First-principles data

When the reaction O-H* + WF6 → O-WF5* + HF on a-SiO2 (4.1 OH/nm²) (1.45 nm² periodic slab, gas held at 10 Pa) is calculated with transition-state theory on ωB97M-V//r2SCAN+rVV10 (remark: r2SCAN+rVV10 missed its lab check on sticking probabilities; one patch of a glass that a learned potential made; the slab has a lower form), the Arrhenius activation energy of the reaction from the adsorbed state (250 °C) is 0.55 eV, the log10 of the rate constant of the reaction from the adsorbed state in s⁻¹ (250 °C) is 5.2, the log10 of the reverse rate constant in s⁻¹ (250 °C) is 11.7 and the log10 of the reaction probability per collision (250 °C) is -6.2.
We ran transition-state theory on HSE06-D3(BJ)//r2SCAN+rVV10 on the reaction imidazole → N2C3H3* + H* (by N-H scission, opening one of the surface's Si-N bonds) on non-crystalline Si3N4 with 4.3 surface NH2 and 4.3 surface NH per square nanometer (1.16 nm² periodic slab, gas held at 10 Pa) (remark: r2SCAN+rVV10 missed its lab check on sticking probabilities; its edge-sharing tetrahedra may be unusually reactive; one patch of a glass that a learned potential made; the slab has a lower form) and found that its Arrhenius activation energy of the reaction from the adsorbed state (250 °C) is 1.04 eV, its log10 of the rate constant of the reaction from the adsorbed state in s⁻¹ (250 °C) is 2.4, its log10 of the reverse rate constant in s⁻¹ (250 °C) is 4.9 and its log10 of the forward rate per site in s⁻¹, ignoring the reverse reaction (250 °C) is -1.5.
When the reaction MoO2Cl2 → MoOCl2* + O* at a full inhibitor layer of pyridine (bound by pyridine → C5H4N* + ½ H2; 4.7 per nm²), less one molecule per cell, on clean (110) facet of W (1.48 nm² periodic slab, gas held at 10 Pa) is calculated with transition-state theory on optB88-vdW//r2SCAN+rVV10 (remark: not checked against measurements; from a constrained structure, not a true saddle; its electronic state is in doubt; the inhibitors move aside, over an unknown barrier; the rate leaves out the wait in a deeper state, so may be far too fast; the top may be a constrained point on the way into the layer; with estimated vibrations), the Arrhenius activation energy of the reaction from the adsorbed state (400 °C) is 0.81 eV, the log10 of the rate constant of the reaction from the adsorbed state in s⁻¹ (400 °C) is 7.5, the log10 of the reverse rate constant in s⁻¹ (400 °C) is -8.4 and the log10 of the reaction probability per collision (400 °C) is 0.0.
When the reaction O-H* + Hf(NMe2)4 → O-Hf(NMe2)3* + HNMe2 (Hf(NMe2)4 = tetrakis(dimethylamido)hafnium) at a full inhibitor layer of methoxytrimethylsilane (bound by SiMe3(OMe) + H* → SiC3H9* + CH4O; 2.5 per nm²) on a-HfO2 (6.7 OH/nm²) (1.19 nm² periodic slab, gas held at 10 Pa) is calculated with transition-state theory on optB88-vdW//r2SCAN+rVV10 (remark: not checked against measurements; a surface atom is drawn up, over an unknown barrier; one patch of a glass that a learned potential made; the top may be a constrained point on the way into the layer; with estimated vibrations), the Arrhenius activation energy of the reaction from the adsorbed state (250 °C) is 1.48 eV, the log10 of the rate constant of the reaction from the adsorbed state in s⁻¹ (250 °C) is -4.4, the log10 of the reverse rate constant in s⁻¹ (250 °C) is 5.3 and the log10 of the reaction probability per collision (250 °C) is -13.4.
When the reaction Ru(EtCp)2 → C14H17Ru* + H* (by C-H scission; Ru(EtCp)2 = bis(ethylcyclopentadienyl)ruthenium) at a full inhibitor layer of pentanenitrile (bound by BuCN → C5H8N* + ½ H2; 2.5 per nm²) on clean (0001) facet of Ru (1.57 nm² periodic slab, gas held at 10 Pa) is calculated with transition-state theory on rev-vdW-DF2//r2SCAN+rVV10 (remark: not checked against measurements; an unconfirmed saddle; with estimated vibrations), the Arrhenius activation energy of the reaction from the adsorbed state (250 °C) is 0.71 eV, the log10 of the rate constant of the reaction from the adsorbed state in s⁻¹ (250 °C) is 6.0, the log10 of the reverse rate constant in s⁻¹ (250 °C) is 10.3 and the log10 of the reaction probability per collision (250 °C) is -5.9.
When the reaction O-H* + SiMe2(nBu)(NMe2) → O-SiMe2(nBu)* + HNMe2 (SiMe2(nBu)(NMe2) = butyl(dimethylamino)dimethylsilane) on amorphous Al2O3 with 7.2 OH per nm² (2.22 nm² cell, gas at 10 Pa) is calculated with transition-state theory on r2SCAN+rVV10 (remark: this method missed its lab check on sticking probabilities; a lower path may exist; one patch of a glass that a learned potential made; the slab has a lower form), the Arrhenius activation energy of the reaction from the adsorbed state (250 °C) is 0.99 eV, the log10 of the prefactor of the reaction from the adsorbed state in s⁻¹ (250 °C) is 12.2, the log10 of the rate constant of the reaction from the adsorbed state in s⁻¹ (250 °C) is 2.6, the log10 of the reverse rate constant in s⁻¹ (250 °C) is -2.2 and the log10 of the reaction probability per collision (250 °C) is -6.3.
We ran transition-state theory on optB88-vdW//r2SCAN+rVV10 on the reaction Ru(tmm)(CO)3 → Ru(tmm)(CO)2* + CO* (Ru(tmm)(CO)3 = tricarbonyl(trimethylenemethane)ruthenium) at a full inhibitor layer of aniline (bound by aniline → C6H6N* + ½ H2; 5.4 per nm²) on clean (111) facet of Cu (1.48 nm² periodic slab, gas held at 10 Pa) (remark: not checked against measurements; a higher saddle may lie on the way; a surface atom is drawn up, over an unknown barrier; an unconfirmed saddle; with estimated vibrations) and found that its Arrhenius activation energy of the reaction from the adsorbed state (250 °C) is 1.93 eV, its log10 of the rate constant of the reaction from the adsorbed state in s⁻¹ (250 °C) is -5.6, its log10 of the reverse rate constant in s⁻¹ (250 °C) is 10.8 and its log10 of the forward rate per site in s⁻¹, ignoring the reverse reaction (250 °C) is -15.6.